{"formula": "complex of one oxygen vacancy and 2 fluorine atoms near the a-HfO2/a-SiO2 interface", "case": "2.7 Å into the a-HfO2 from interface 1", "xc": "TASK", "remark": "one site in one model; one charge is only metastable; includes a wider rearrangement of the stack; the same calculation in HSE06 missed its lab check", "+1/0 CTL referenced to the VBM of amorphous HfO2 [eV]": -1.22}
{"formula": "extra H atom at an interstitial site near the amorphous HfO2/amorphous Al2O3 interface", "case": "depth of 5.8 Å in amorphous HfO2 from interface 1, 1 O neighbor(s) in charge state +1, 3 Hf neighbor(s) in charge state -1", "xc": "HSE06", "remark": "one site in one model; a metastable level; the H stays a proton, with its electrons on the stack's own atoms; its depth differs with its charge; this method missed its lab check", "0/-1 CTL referenced to the VBM of amorphous HfO2 [eV]": 3.44, "separation between the amorphous HfO2 conduction-band edge and the 0/-1 trap level, E_C − E_t [eV]": 2.11, "0/-1 CTL referenced to the VBM of amorphous Al2O3 [eV]": 3.62, "separation between the amorphous Al2O3 conduction-band edge and the 0/-1 trap level, E_C − E_t [eV]": 1.82}